hexagonal BN, O_N, at the measured lattice, charge 0, spin 1/2, about Cs symmetry, nucleus: N with 3 B at 1.43 to 1.46 Å, 2.91 Å from the atom with the most spin, mean of 2 alike; HSE06 hybrid DFT; smallest-magnitude principal value of the ¹⁴N hyperfine tensor 0.51 MHz; intermediate-magnitude principal value of the ¹⁴N hyperfine tensor 0.72 MHz; largest-magnitude principal value of the ¹⁴N hyperfine tensor 1.00 MHz; core-polarization correction to the ¹⁴N Fermi-contact hyperfine coupling -0.02 MHz
β-Si3N4 in P63/m, Mg on Si's site next to a vacancy of N, charge 0, spin 1/2, on the N site with 3 Si at a mean 1.73 Å, about Cs symmetry, nucleus: N with 3 Si at 1.69 to 1.77 Å, 4.64 Å from the atom with the most spin; HSE06 hybrid DFT (remark: this charge is never the stable one); smallest-magnitude principal value of the ¹⁴N hyperfine tensor 12.2 MHz; intermediate-magnitude principal value of the ¹⁴N hyperfine tensor 12.4 MHz; largest-magnitude principal value of the ¹⁴N hyperfine tensor 19.8 MHz; core-polarization correction to the ¹⁴N Fermi-contact hyperfine coupling -2.22 MHz
sinoite (Si2N2O), B_Si, charge +1, spin 1, about C1 symmetry, nucleus: N with 1 B at 1.63 Å and 2 Si at 1.82 Å, with the most spin; HSE06 hybrid DFT; smallest-magnitude principal value of the ¹⁴N hyperfine tensor -2.79 MHz; intermediate-magnitude principal value of the ¹⁴N hyperfine tensor -3.45 MHz; largest-magnitude principal value of the ¹⁴N hyperfine tensor 54.9 MHz; core-polarization correction to the ¹⁴N Fermi-contact hyperfine coupling -19.5 MHz
wurtzite GaN in #186, Ni_Ga, charge 0, spin 3/2, about C3v symmetry, nucleus: N with 1 Ni at 1.95 Å and 3 Ga at 1.95 Å, 1.95 Å from the atom with the most spin, mean of 4 alike; HSE06 hybrid DFT; smallest-magnitude principal value of the ¹⁴N hyperfine tensor 7.59 MHz; intermediate-magnitude principal value of the ¹⁴N hyperfine tensor 7.85 MHz; largest-magnitude principal value of the ¹⁴N hyperfine tensor 15.7 MHz; core-polarization correction to the ¹⁴N Fermi-contact hyperfine coupling -3.46 MHz
α-quartz SiO2, F_i-N_O associate, charge +1, spin 1/2, about C1 symmetry, nucleus: N with 1 F at 1.33 Å and 2 Si at 1.84 to 1.85 Å, part of the defect and with the most spin; HSE06 hybrid DFT; smallest-magnitude principal value of the ¹⁴N hyperfine tensor -5.10 MHz; intermediate-magnitude principal value of the ¹⁴N hyperfine tensor -6.58 MHz; largest-magnitude principal value of the ¹⁴N hyperfine tensor 122 MHz; core-polarization correction to the ¹⁴N Fermi-contact hyperfine coupling -42.3 MHz
InGaZnO4 in P2/m, Li on Zn's site next to N on O's site, Ga and Zn ordered in rows, charge +1, spin 1/2, on the O site with 2 Ga and 2 Zn at a mean 2.03 Å, about C1 symmetry, nucleus: N with 1 O at 1.35 Å and 2 Ga at 1.90 to 2.10 Å, part of the defect and with the most spin; HSE06 hybrid DFT (remark: this charge is never the stable one); smallest-magnitude principal value of the ¹⁴N hyperfine tensor -5.88 MHz; intermediate-magnitude principal value of the ¹⁴N hyperfine tensor -7.71 MHz; largest-magnitude principal value of the ¹⁴N hyperfine tensor 75.5 MHz; core-polarization correction to the ¹⁴N Fermi-contact hyperfine coupling -27.0 MHz
m-HfO2, N_O-C_O associate, charge +2, spin 1/2, on the O site with 3 Hf at a mean 2.08 Å and the O site with 3 Hf at a mean 2.08 Å, about C1 symmetry, nucleus: N with 1 C at 1.24 Å and 3 Hf at 2.25 to 2.63 Å, part of the defect, 1.24 Å from the atom with the most spin; HSE06 hybrid DFT; smallest-magnitude principal value of the ¹⁴N hyperfine tensor -9.46 MHz; intermediate-magnitude principal value of the ¹⁴N hyperfine tensor -11.2 MHz; largest-magnitude principal value of the ¹⁴N hyperfine tensor 22.3 MHz; core-polarization correction to the ¹⁴N Fermi-contact hyperfine coupling -9.59 MHz
β-Ga2O3 in #12, N_i, charge 0, spin 1/2, about C1 symmetry, nucleus: N with 1 O at 1.32 Å and 2 Ga at 1.89 to 1.94 Å, part of the defect and with the most spin; HSE06 hybrid DFT; smallest-magnitude principal value of the ¹⁴N hyperfine tensor -4.21 MHz; intermediate-magnitude principal value of the ¹⁴N hyperfine tensor -6.23 MHz; largest-magnitude principal value of the ¹⁴N hyperfine tensor 102 MHz; core-polarization correction to the ¹⁴N Fermi-contact hyperfine coupling -35.5 MHz